a shorted capacitor of polar (Pca21) Hf0.5Zr0.5O2 (001) between Ti-ended TiN(111) electrodes, 8 cation planes thick, ordered alloy, rock-salt TiN strained to fit the film, abrupt single-domain model, polarization counted from cubic fluorite, polarized from bottom to top, with one added O atom between cation planes 5 and 6 from the bottom, one per 79 Å², neutral cell | PBEsol on r²SCAN+rVV10 geometries (remark: not checked against measurements; the added atom left the layer that it was put in; the film became distorted at an interface) | formation energy of the added O (relative to O2 at 0 K, uncorrected): -4.35 eV